{"compound": "As1 Ga2 N1", "space_group": "Cm, No. 8", "system": "V_As^{×} (site 1 of 4), 32-atom cell, from the pure elements", "method": "r2SCAN+D3(BJ)-ATM", "remark": "doubtful: it includes the strain energy of another functional's geometry", "ΔEf [eV]": 2.36}
{"compound": "Al2 Ga4 In1 Sb7", "space_group": "Cm, No. 8", "system": "V_Sb^{×} (site 7 of 7), 42-atom cell, from the pure elements", "method": "WC", "remark": "doubtful: it includes the strain energy of another functional's geometry", "ΔEf [eV]": 2.54}
{"compound": "Cd1 Hg1 Mg2 Te4", "space_group": "P1, No. 1", "system": "V_Hg^{×}, 32-atom cell, from the pure elements", "method": "PBEsol", "ΔEf [eV]": 2.27}
{"compound": "fluorite-type CoSi2", "system": "Co_Si^{×}, 24-atom cell, Si-rich", "method": "LDA", "ΔEf [eV]": 2.94}
{"compound": "SrGa2Se4", "space_group": "Cccm", "system": "neutral Ga vacancy, 28-atom cell, from the pure elements", "method": "r2SCAN", "ΔEf [eV]": 4.20}
{"compound": "Li", "space_group": "Im-3m, No. 229", "system": "V_Li^{×}, 54-atom cell, from the pure elements", "observed": "Li (bcc, Im-3m): vacancy formation energy = 0.48 eV", "method": "LDA", "remark": "doubtful: it includes the strain energy of another functional's geometry", "ΔEf [eV]": 0.61}
{"compound": "ordered Mg0.125Zn0.875O", "space_group": "Pm, No. 6", "system": "V_O^{×} (site 4 of 8), 32-atom cell, from the pure elements", "method": "PBE+D4", "remark": "doubtful: it includes the strain energy of another functional's geometry", "ΔEf [eV]": 4.07}
{"compound": "Mo1 S2 Se2 Ta1", "space_group": "P3m1, No. 156", "system": "Se_Mo^{×}, 24-atom cell, from the pure elements", "method": "optB88-vdW", "remark": "doubtful: it includes the strain energy of another functional's geometry", "ΔEf [eV]": 5.69}
{"compound": "C15 HfV2", "space_group": "Fd-3m", "system": "neutral Hf-on-V antisite, 24-atom cell, V-rich", "method": "MACE-MPA-0 (machine-learned potential)", "ΔEf [eV]": 0.42}
{"compound": "As1 Ga2 In2 P3", "space_group": "R3m, No. 160", "system": "V_In^{×} (next to 1 As and 3 P), 32-atom cell, from the pure elements", "method": "RPBE", "ΔEf [eV]": 3.25}
{"compound": "Cl9 Cs3 P2", "space_group": "P-3m1, No. 164", "system": "V_P^{×}, 28-atom cell, from the pure elements", "method": "MACE-MPA-0 (machine-learned potential)", "ΔEf [eV]": 2.63}
{"compound": "Ge2BiSbTe5", "space_group": "Cm", "system": "neutral Bi vacancy, 36-atom cell, from the pure elements", "method": "SevenNet-0 (machine-learned potential)", "ΔEf [eV]": 0.49}
{"compound": "cubic Hf3N4", "space_group": "I-43d", "system": "neutral N interstitial, 28-atom cell, N-rich", "method": "r2SCAN+rVV10", "remark": "doubtful: it includes the strain energy of another functional's geometry", "ΔEf [eV]": 4.09}
{"compound": "Al3 As7 Ga4", "space_group": "R3m, No. 160", "system": "V_Ga^{×} (site 3 of 4), 56-atom cell, from the pure elements", "method": "r2SCAN", "remark": "doubtful", "ΔEf [eV]": 3.72}
{"compound": "ordered In0.5Al0.5N", "space_group": "I-42d, No. 122", "system": "O_i^{×}, 32-atom cell, from the pure elements", "method": "PBEsol+D3(BJ)", "remark": "doubtful: it includes the strain energy of another functional's geometry", "ΔEf [eV]": 0.97}
{"compound": "GeSi7", "space_group": "C2/m", "system": "neutral Si vacancy (site 1 of 7), 32-atom cell, Ge-rich", "method": "PBEsol", "remark": "doubtful: the cell, or its vacuum, may be too small for this result", "ΔEf [eV]": 2.90}
{"compound": "ordered MoS1.5Se0.5", "space_group": "Pmn21, No. 31", "system": "V_S^{×} (site 2 of 3), 24-atom cell, from the pure elements", "method": "r2SCAN+rVV10", "remark": "doubtful: it includes the strain energy of another functional's geometry", "ΔEf [eV]": 3.32}
{"compound": "SiGe", "space_group": "Cm", "system": "neutral Si-on-Ge antisite (site 4 of 6), 36-atom cell, Si-rich", "method": "PBEsol", "ΔEf [eV]": 0.01}
{"compound": "ordered Hg0.4Zn0.6S", "space_group": "Cm, No. 8", "system": "Hg_Zn^{×} (site 3 of 3), 30-atom cell, from the pure elements", "method": "PET-OMAD-S (machine-learned potential)", "ΔEf [eV]": 1.25}
{"compound": "Ga1 La1 O6 Sc2", "space_group": "R3, No. 146", "system": "O_i^{×}, 40-atom cell, from the pure elements", "method": "r2SCAN", "remark": "doubtful: it includes the strain energy of another functional's geometry", "ΔEf [eV]": 0.96}
{"compound": "ordered Sn0.5Si0.5O2", "space_group": "P-421m, No. 113", "system": "Sn_Si^{×}, 24-atom cell, from the pure elements", "method": "PET-OMat-S (machine-learned potential)", "ΔEf [eV]": 3.31}
{"compound": "C1 Cr1 Hf2 N2", "space_group": "P3m1, No. 156", "system": "Cr_Hf^{×} (next to 3 C and 3 N), 24-atom cell, from the pure elements", "method": "PBEsol", "remark": "doubtful", "ΔEf [eV]": 3.24}
{"compound": "Co1 Mn1 Ni6", "space_group": "P4/mmm, No. 123", "system": "V_Ni^{×} (next to 4 Mn and 8 Ni), 32-atom cell, from the pure elements", "method": "PBEsol", "ΔEf [eV]": 1.78}
{"compound": "luzonite-type In0.75Ga0.25As", "space_group": "P-43m, No. 215", "system": "Ga_As^{×}, 32-atom cell, from the pure elements", "method": "PBE", "remark": "doubtful: it includes the strain energy of another functional's geometry", "ΔEf [eV]": 1.98}
{"compound": "As2 B1 Ga1", "space_group": "R3m, No. 160", "system": "As_Ga^{×}, 28-atom cell, from the pure elements", "method": "MACE-MPA-0 (machine-learned potential)", "ΔEf [eV]": 0.96}
{"compound": "Ge2 N4 Si1", "space_group": "P21/m, No. 11", "system": "V_Si^{×}, 28-atom cell, from the pure elements", "method": "PET-OMat-S (machine-learned potential)", "ΔEf [eV]": 11.23}
{"compound": "Li2TaNbO6", "space_group": "R3", "system": "neutral Li vacancy (site 2 of 2), 40-atom cell, from the pure elements", "method": "SevenNet-l3i5 (machine-learned potential)", "ΔEf [eV]": 4.65}
{"compound": "NaInW2O8", "space_group": "P2", "system": "neutral W vacancy (4-fold site), 24-atom cell, from the pure elements", "method": "LDA", "ΔEf [eV]": 12.64}
{"compound": "Ge3 O8 Zr1", "space_group": "Pmmm, No. 47", "system": "V_Ge^{×} (site 3 of 3), 36-atom cell, from the pure elements", "method": "MACE-MPA-0+D3(BJ) (machine-learned potential)", "remark": "doubtful", "ΔEf [eV]": 10.24}
{"compound": "LaYO3", "space_group": "P2/m", "system": "neutral La vacancy, 30-atom cell, from the pure elements", "method": "r2SCAN", "ΔEf [eV]": 11.91}
{"compound": "C1 Ge3 Si4", "space_group": "P-43m, No. 215", "system": "V_C^{×}, 32-atom cell, from the pure elements", "method": "PBE", "ΔEf [eV]": -0.11}
{"compound": "Ca1 F2 Hf1 O2", "space_group": "R3m, No. 160", "system": "Hf_i^{×}, 24-atom cell, from the pure elements", "method": "PBEsol", "remark": "doubtful", "ΔEf [eV]": 5.44}